Computed values

the aqueous conversion of [Sn(C2H8N2)(OH)]⁺ (distorted trigonal pyramidal, singlet, ligand bound by 2 amine N) to [Sn(C2H8N2)(OH)(H2O)]⁺ (seesaw, singlet, ligand bound by 2 amine N), balanced by liquid water; ligand, in any protonation state: ethylenediamine by LC-ωPBE-D3(BJ)/SMD//B3LYP-D4 with no outer waters (remark: not checked against measurements) -> standard Gibbs free energy change at 25 °C 8.6 kJ mol⁻¹
In-Ga-O in the amorphous phase (In:Ga at. ratio 1:2), Ga atom (bonded to 5 O; to 6 O without the defect; 1.83 Å from the defect) at an O vacancy (charge +2; the missing O was bonded to 3 Ga; nearest metals Ga at 1.8 Å, Ga at 2.1 Å, Ga at 2.8 Å, In at 3.1 Å and Ga at 3.5 Å) by r²SCAN (remark: such values missed their lab check; a learned potential made the glass) -> C_Q(⁷¹Ga) -16.2 MHz, quadrupolar asymmetry 0.64
amorphous In-Zn oxide (In:Zn = 5:1), In atom (bonded to 6 O; 3.98 Å from the defect) at an O vacancy (charge +2; the missing O was bonded to 3 In; nearest metals In at 2.3 Å, In at 2.5 Å, In at 3.2 Å, In at 3.6 Å and In at 3.7 Å) by LAK on r²SCAN geometries (remark: such values missed their lab check, which had only other elements; a learned potential made the glass; includes a lasting rearrangement of the glass; the sign means little, as η is near 1) -> QCC C_Q for In-115 63 MHz
SiO2 (amorphous, surface OH: 4.1 nm⁻²), band of the C-C stretch of CH2 bonded to C and N (mixed with the Si-O stretch of OH bonded to Si; one mode per cell) at the reacting site after the step O-H* + SiMe3(NC4H8) → O-SiMe2(NC4H8)* + CH4, 1.5 nm² cell by r²SCAN+rVV10 (remark: one small patch, and a learned potential made the glass; the product may have lower forms) -> mean length of the bonds involved in the stretch 1.522 Å, longitudinal Cartesian force constant between the bonded atoms 17.1 eV/Å², contribution of the assigned motion to the band 19 %
the reaction CH3OH* → CH3O* + H* on Ir(211) precovered with 12.8 F per nm², 1.09 nm² cell by harmonic transition-state theory on RPBE//rev-vdW-DF2 (remark: the layer rearranges into a higher form than its reference, and a lower one may exist; the barrier may be far too high, as the path may not begin at the reactant's lowest pose) -> log10(k_rev/s⁻¹) at 300 °C, per site at unit coverages 7.9
4H-silicon carbide, complex of a S dopant on a C site and a vanadium dopant on a Si site, 4H polytype, charge +1, C3v symmetry by PBEsol at r²SCAN's lattice -> average S–Si bond length over 3 bonds to the defect S 2.186 Å
vacancy on the Si site near the SiO2-on-4H-SiC(1-100) interface, 5.5 Å into the 4H-SiC from interface 1, at a site bonded to 4 C by HSE (remark: one site in one model; this method missed its lab check) -> C-13 A_iso for the atom with the most unpaired spin in the -1 charge state 47.9 MHz
Ga-Zn-O in the amorphous phase (Ga:Zn at. ratio 1:1), O atom (bonded to 1 Ga and 2 Zn; 3.45 Å from the defect) at an O vacancy (charge 0; the missing O was bonded to 2 Ga and 1 Zn; nearest metals Ga at 1.7 Å, Zn at 1.9 Å, Ga at 2.9 Å, Ga at 3.0 Å and Ga at 3.6 Å) by HSE06 on r²SCAN geometries (remark: such values missed their lab check; a learned potential made the glass; includes a lasting rearrangement of the glass) -> ¹⁷O quadrupolar coupling constant C_Q 5.10 MHz
In-Zn-O in the amorphous phase (In:Zn at. ratio 1:5), O atom (neighbours Zn at 1.95 Å (which has 5 O), Zn at 1.99 Å (4 O), Zn at 2.02 Å (4 O), In at 2.08 Å (4 O); 2.54 Å from the defect) at interstitial H (charge -1; as H on metal; nearest metals Zn at 1.7 Å, In at 1.9 Å, In at 2.8 Å, Zn at 2.8 Å and Zn at 2.9 Å) by LAK ΔSCF on r²SCAN geometries (remark: not checked against measurements; a learned potential made the glass; usually not the lowest form at this charge; without the cell's charged background, about 0.2 eV higher per unit of positive charge) -> O 1s binding energy relative to the average for oxygen in the defect-free film -0.34 eV
otherwise H-covered diamond(111), reaction SiH3* → SiH2* + H* (decomposition of an adsorbed fragment; the group's H moves to a surface C atom that is two bonds from its site) at two neighbouring top atoms (C-SiH3 and bare C), 0.88 nm² cell by HSE06-D3(BJ)//r²SCAN+rVV10 (remark: r2SCAN+rVV10 missed its lab check on barriers) -> barrier height ΔE‡ 0.52 eV, E_a (reverse) 1.03 eV
Nb4N3 (space group No. 139), Mg_i diffusion by RPBE on r²SCAN geometries (remark: not checked against measurements) -> migration energy in the (001) plane 2.36 eV, 3D migration barrier 2.91 eV, highest saddle-point energy along the Mg diffusion path relative to bulk Mg 8.99 eV
dissociation of adsorbed HCOOH into COOH* and H* on Ru(10-15) bearing 1.2 2,3-dimethyl-1,3-butadiene per nm², 1.69 nm² cell, dmbd: 2,3-dimethylbutadiene by r²SCAN+rVV10//rev-vdW-DF2 (remark: the same calculation in rev-vdW-DF2 missed its lab check on clean surfaces' barriers) -> reverse barrier height, E_b,rev, from products at infinite separation on the surface 1.22 eV